First-principles data

crystal & space group & theory & remark & result \\
\hline
Cu2PtBr6 & No. 148 & DFT-HSE06 & - & theoretical minimum direct band gap 1.88 eV; theoretical SOC-corrected band gap 1.59 eV; theoretical minimum direct band gap with spin-orbit coupling 1.88 eV \\
Na3Nd2ErTe6 & No. 12 & DFT-HSE06 & 4f levels left out & theoretical minimum direct band gap 2.33 eV; theoretical SOC-corrected band gap 1.43 eV; theoretical minimum direct band gap with spin-orbit coupling 2.22 eV \\
Sr3Pm2UP6 & C2/m & DFT-HSE06 & 4f levels left out & theoretical minimum direct band gap 1.27 eV; theoretical SOC-corrected band gap 1.13 eV; theoretical minimum direct band gap with spin-orbit coupling 1.15 eV \\
monoclinic rhenium(IV) oxide & No. 14 & DFT-HSE06 & - & theoretical minimum direct band gap 1.45 eV \\
Fr2LiAl3F12 & No. 166 & DFT-HSE06 & - & theoretical minimum direct band gap 9.27 eV; theoretical SOC-corrected band gap 8.95 eV; theoretical minimum direct band gap with spin-orbit coupling 8.95 eV \\
NaLi2NpCl6 & No. 146 & DFT-HSE06 & - & theoretical minimum direct band gap 3.87 eV \\
FrKI2 & No. 166 & DFT-HSE06 & - & theoretical minimum direct band gap 4.65 eV; theoretical SOC-corrected band gap 4.29 eV; theoretical minimum direct band gap with spin-orbit coupling 4.29 eV \\
C8H10O4 & No. 2 & r2SCAN+rVV10 & - & theoretical minimum direct band gap 2.64 eV \\